{"compound": "Sb₂XeF₁₆", "space_group": "No. 2", "method": "r2SCAN+rVV10", "calculated bandgap [eV]": 4.6}
{"compound": "Au₂Sr₄BaO₈", "space_group": "No. 139", "method": "HSE", "calculated bandgap [eV]": 3.0}
{"compound": "MgCuGe₂O₆", "space_group": "No. 15", "method": "r2SCAN+U", "calculated bandgap [eV]": 2.2}
{"compound": "Ru₃CaSr₄O₁₂", "space_group": "No. 229", "method": "HSE", "calculated bandgap [eV]": 0.6}
{"compound": "Sc₂CuSe₄", "space_group": "No. 227", "method": "HSE", "calculated bandgap [eV]": 0.0}
{"compound": "FeTh2Se5", "space_group": "C2/c", "method": "HSE", "calculated bandgap [eV]": 1.9}
{"compound": "RbTiTe2", "space_group": "C2/c", "method": "HSE", "calculated bandgap [eV]": 1.9}
{"compound": "CuZr₅Sb₃", "space_group": "No. 193", "method": "r²SCAN", "calculated bandgap [eV]": 0.0}
{"compound": "CaNiMoO(PO4)2", "space_group": "Pnma", "method": "r2SCAN+U", "calculated bandgap [eV]": 1.8}
{"compound": "SrRbPS₄", "space_group": "No. 11", "method": "r2SCAN+rVV10", "calculated bandgap [eV]": 2.9}
{"compound": "LaCoGeSi", "space_group": "P21/m", "method": "HSE", "calculated bandgap [eV]": 0.0}
{"compound": "V₂Ti₂AlS₈", "space_group": "No. 44", "method": "HSE", "calculated bandgap [eV]": 1.0}
{"compound": "Bi₃Ba₅Cl", "space_group": "No. 140", "method": "r2SCAN+rVV10", "calculated bandgap [eV]": 0.6}
{"compound": "C₂H₃K₂O₅P", "space_group": "No. 14", "method": "HSE", "calculated bandgap [eV]": 7.0}
{"compound": "PbZrO3", "space_group": "Pnma", "method": "HSE", "calculated bandgap [eV]": 3.7}
{"compound": "KAgYBr5", "space_group": "C2/c", "method": "HSE", "calculated bandgap [eV]": 4.4}